r2SCAN+U gives CrTi2O5 (Cmcm) a net magnetic moment μ of 0.00 Bohr magnetons per atom.

r²SCAN gives LaRu4Ge6 (I-42m, tetragonal) a formation enthalpy of -0.44 eV atom⁻¹.